Calculated properties

With r²SCAN+rVV10, we obtain for substitutional Sn on the Zn site at the 180° domain wall lying in the (21$\bar{3}$0) plane of wurtzite ZnO (IDB* with kinks 2.5 u.c. apart, migration step = shift of the existing kinks, q = +2, A$_{wall}$ = 89 Å² per defect) a shortest bond of Sn (at its best place at the wall) of 1.98 Å, a Bader charge of Sn (at its best place at the wall) of 2.44 e, a shortest bond of Sn (in its preferred domain) of 1.97 Å and a Bader charge of Sn (in its preferred domain) of 2.37 e.